DFT results

According to HSE06, ThPTe (space group P21/c) has a net moment of 0.00 μB/atom.

According to r²SCAN, alpha-elemental tin has a net moment of 0.00 μB/atom.

According to PBE, Pt3Zn2O8 (space group R-3m) has a net moment of 0.00 μB/atom.

At the r²SCAN level, Be3OF4 (space group Amm2) shows a net moment of 0.00 μB/atom.

At the r²SCAN level, NdPS (space group Pnma) (remark: 4f moments left out) shows a net moment of 0.00 μB/atom.

At the r²SCAN level, PtPd3Ir4Th4 (space group Pmmm) shows a net moment of 0.00 μB/atom.

At the r²SCAN+U level, Cr4Rb3F12 (space group R-3) shows a net moment of 0.79 μB/atom.

According to HSE06, barium carbonate (BaCO3) (space group P4bm) has a net moment of 0.00 μB/atom.

According to HSE06, LiTlSO4 (space group P63) has a net moment of 0.00 μB/atom.

At the PBEsol level, Co3Ni3N2 (space group P321) (remark: the magnetic order is undecided) shows a net moment of 0.00 μB/atom.

At the HSE06 level, TlOsP2O8 (space group P-3) shows a net moment of 0.00 μB/atom.

At the PBE level, Li3Si (space group P42/mnm) shows a net moment of 0.00 μB/atom.

According to PBE, AlTlI4 (space group P21) has a net moment of 0.00 μB/atom.

According to r²SCAN, SrMnIrO6 (space group P312) has a net moment of 0.00 μB/atom.

According to r²SCAN+rVV10, NaIO3 (space group Pc) has a net moment of 0.00 μB/atom.

According to PBE, ZnFe2 (space group Fd-3m) has a net moment of 1.28 μB/atom.

According to r²SCAN, GdMnB2 (space group Pnma) has a net moment of 1.23 μB/atom.

At the r²SCAN level, ZrPdCuIn (space group F-43m) shows a net moment of 0.00 μB/atom.

At the r²SCAN+rVV10 level, GaBeAsTe (space group P3m1) shows a net moment of 0.00 μB/atom.

According to r²SCAN, SrNbO3 (space group Fd-3m) has a net moment of 0.09 μB/atom.

At the r²SCAN+U level, VFeNiO4 (space group P4122) shows a net moment of 0.14 μB/atom. In experiments on VFeNiO4 (spinel, Fd-3m), the saturation moment per atom is 0.1 μB.

At the r²SCAN level, AlGaMgO4 (space group Imma) shows a net moment of 0.00 μB/atom.

According to r²SCAN, Au2Er7 (space group C2/c) (remark: 4f moments left out; the magnetic order is undecided) has a net moment of 0.12 μB/atom.

At the PBE level, SnGeSe2 (space group R-3m) shows a net moment of 0.00 μB/atom.

According to r²SCAN, EuVO2N (space group P4/mmm) has a net moment of 1.35 μB/atom.

According to r²SCAN, Ti3O (space group P-31c) has a net moment of 0.00 μB/atom.

According to r²SCAN, barium monoaluminate (BaAl2O4) (space group Ima2) has a net moment of 0.00 μB/atom.

At the r²SCAN+rVV10 level, Au2AgCsS2 (space group Cmcm) shows a net moment of 0.00 μB/atom.

At the PBE level, Rb2MnI6 (space group Fm-3m) shows a net moment of 0.00 μB/atom.

According to r²SCAN+U, NaLaFeO4 (space group P4/nmm) (remark: the magnetic order is undecided) has a net moment of 0.57 μB/atom.

At the r²SCAN level, L12 Al3Gd shows a net moment of 0.00 μB/atom.

At the PBE level, Ru5Nb4Ce (space group P4/m) shows a net moment of 0.00 μB/atom.